Calculated properties

* clean amorphous HfO2, reaction [C6H6N]* + Ru(tmm)(CO)3 → [C6H6N]Ru(tmm)(CO)2* + CO (Ru(tmm)(CO)3 = tricarbonyl(trimethylenemethane)ruthenium) at a full inhibitor layer of aniline (bound by aniline → C6H6N* + H*; 1.7 per nm²), A = 1.19 nm² per cell: rev-vdW-DF2//r2SCAN+rVV10 (remark: not checked against measurements; one patch of a glass that a learned potential made) reaction energy from the separated reactants to the adsorbed products 1.24 eV, ΔE_r for non-interacting reactants going to non-interacting products 1.14 eV
* dried amorphous SiO2, with strained, exposed Si and 1.4 free OH per nm², reaction O-H* + HfCl4 → O-HfCl3* + HCl at a full inhibitor layer of (dimethylamino)trimethylsilane (bound by SiMe3(NMe2) → SiC3H9* + C2H6N*; 0.7 per nm²), 1.45 nm² cell, gas at 10 Pa: transition-state theory on r2SCAN+rVV10 (remark: not checked against measurements; one patch of a glass that a learned potential made; the slab has a lower form; with estimated vibrations) activation energy of the reaction from the adsorbed state, from the local Arrhenius slope at 250 °C 0.58 eV, base-10 logarithm of the Arrhenius A factor for reaction from the adsorbed precursor state in s⁻¹ at 250 °C 13.8, log10 of the rate constant from the adsorbed state in s⁻¹ at 250 °C 8.2, log10 of the backward rate constant (s⁻¹) at 250 °C 10.0, decadic logarithm of the reaction probability per incident molecule at 250 °C -1.2
* clean (0001) surface of ruthenium, reaction C8H10N* + H2 → PhNMe2 + H* at a full inhibitor layer of N,N-dimethylaniline (bound by PhNMe2 → C8H10N* + ½ H2; 1.9 per nm²), in-plane cell area 1.57 nm², pressure of the gas 10 Pa: transition-state theory on optB88-vdW//r2SCAN+rVV10 (remark: r2SCAN+rVV10 missed its lab check on layers' densities and losses; a lower path may exist; the saddle may be that of another motion) activation energy of the reaction from the adsorbed state, from the local Arrhenius slope at 250 °C 0.51 eV, log10 of the rate constant from the adsorbed state in s⁻¹ at 250 °C 7.0, log10 of the backward rate constant (s⁻¹) at 250 °C 4.3, decadic logarithm of the reaction probability per incident molecule at 250 °C -9.2
* clean (110) surface of tungsten, reaction Mo(cht)(CO)3 → Mo(cht)(CO)2* + CO* (Mo(cht)(CO)3 = tricarbonyl(cycloheptatriene)molybdenum) at a full inhibitor layer of butanal (bound by butanal → C4H7O* + ½ H2; 4.0 per nm²), less one molecule per cell,, in-plane cell area 1.48 nm², pressure of the gas 10 Pa: transition-state theory on r2SCAN+rVV10 (remark: not checked against measurements; a higher saddle may lie on the way; a spectator ligand has slipped on or left its metal; from a constrained structure, not a true saddle; the inhibitors move aside, over an unknown barrier; with estimated vibrations) log10 of the backward rate constant (s⁻¹) at 250 °C 6.4
* bare Cu(111), reaction Ru(tmm)(CO)3 → Ru(tmm)(CO)2* + CO* (Ru(tmm)(CO)3 = tricarbonyl(trimethylenemethane)ruthenium) at a full inhibitor layer of butyltrihydroxysilane (bound by Si(nBu)(OH)3 → SiC4H11O3* + ½ H2; 5.4 per nm²), 1.48 nm² cell, gas at 10 Pa: transition-state theory on rev-vdW-DF2//r2SCAN+rVV10 (remark: not checked against measurements; a surface atom is drawn up, over an unknown barrier; from a constrained structure, not a true saddle; its electronic state is in doubt; the reference layer relaxed to a lower form; with estimated vibrations) activation energy of the reaction from the adsorbed state, from the local Arrhenius slope at 250 °C 3.61 eV, log10 of the rate constant from the adsorbed state in s⁻¹ at 250 °C -22.2, decadic logarithm of the reaction probability per incident molecule at 250 °C -38.7
* bare TiN(100), reaction [C6H5N]H* + WOCl4 → [C6H5N]WOCl3* + HCl at a full inhibitor layer of aniline (bound by aniline → C6H6N* + ½ H2; 4.5 per nm²), less one molecule per cell,, 1.78 nm² cell, gas at 10 Pa: transition-state theory on r2SCAN+rVV10 (remark: not checked against measurements; an upper limit; with estimated vibrations) log10 of the site-normalized net reaction rate in s⁻¹ at 250 °C, with competing channels neglected 4.1, log10 of the site-normalized net reaction rate in s⁻¹ at 400 °C, with competing channels neglected 4.0, log10 of the site-normalized net reaction rate in s⁻¹ at 550 °C, with competing channels neglected 4.0
* (2×1)-O/Mo(110) with 1/2 ML of O at 3-fold sites, reaction MoO2Cl2 → MoO2Cl* + Cl* at a full inhibitor layer of butanethiol (bound by BuSH → C4H9S* + ½ H2; 5.0 per nm²), in-plane cell area 1.82 nm², pressure of the gas 10 Pa: transition-state theory on rev-vdW-DF2//r2SCAN+rVV10 (remark: not checked against measurements; from a constrained structure, not a true saddle; the inhibitors move aside, over an unknown barrier; the top may be a constrained point on the way into the layer; with estimated vibrations) log10 of the rate constant from the adsorbed state in s⁻¹ at 400 °C 3.4